Crystal  Space group  Case  Functional  Result
chalcopyrite MgSiAs2  I-42d  temperature: 300, mass of: As, mass: 31.0  Boltzmann equation in r2SCAN+rVV10, with As's mass set to 31  share of κ_lat due to interband phonon tunnelling at 300 K (r2SCAN, Boltzmann equation, mass substitution on one element) 1.04 %; four-phonon scattering fraction for heat-carrying modes at 300 K from the Boltzmann transport equation with r2SCAN and an altered atomic mass for one element 8.4 %; mean free path Λ_50 at which the normalized cumulative κ_lat reaches 0.5 (r²SCAN BTE, one element's mass modified, T = 300 K) 196.0 nm; a-axis lattice thermal conductivity κ_lat at 300 K with mass substitution on one element (r2SCAN, phonon BTE) 21.23 W m⁻¹ K⁻¹; r2SCAN lattice thermal conductivity κ_lat in the b direction at 300 K from the Boltzmann transport equation with one element's mass altered 21.23 W m⁻¹ K⁻¹; κ_ph ∥ c (300 K, phonon BTE, DFT-r2SCAN, modified mass for one element) 21.09 W m⁻¹ K⁻¹
SrAs2O6  P63/mcm  -  HSE06 hybrid DFT  computed bandgap 5.69 eV
Ta8Mn  I4/mmm  -  r2SCAN meta-GGA  width of the photon-energy range with indefinite permittivity 0.00 eV; chroma C* 1; L* 78; a* 0.00; CIE b* 1; minimum ħω_p over polarizations 4.86 eV
hexagonal Li2O2  -  -  r2SCAN's bands fitted to HSE06's (with spin-orbit coupling)  band gap (+) or band overlap (−) of the band structure used, in HSE06 with SOC 4.44 eV